Task: estimate the optB86b-vdW on r2SCAN geometries result for Ir in solid solution in TiSi (titanium monosilicide) (Pnma) (Δμi ≤ 0 and vacancy E_f ≥ 0 as the only bounds on the rich limits, no limits from other compounds) (remark: the same calculation in r2SCAN missed its lab check).
Answer: equilibrium activation energy of diffusion by Ti vacancies, from its most stable site (Ti-rich) 8.46 eV and equilibrium activation energy of diffusion by Ti vacancies, from its most stable site (Si-rich) 4.38 eV

Q: What does HSE06 hybrid DFT give for Sb at the Y position in C-type yttrium oxide (charge +1, spin 1/2, on the Y site with 6 O at a mean 2.28 Å, about C3 symmetry, nucleus: O with 1 Sb at 2.22 Å and 3 Y at 2.29 to 2.35 Å, 2.22 Å from the atom with the most spin, mean of 3 alike) (remark: this charge is never the stable one)?
A: The isotropic ¹⁷O hyperfine coupling a is -78.6 MHz, the axial ¹⁷O hyperfine coupling b (A∥ = a + 2b) is -17.7 MHz, the quadrupole coupling eQVzz/h of ¹⁷O is -3.96 MHz, the field-gradient asymmetry η is 0.14, the net spin on the atom (in its Voronoi cell) is 0.120 electrons and the net s spin on the atom (in its PAW sphere) is 0.009 electrons.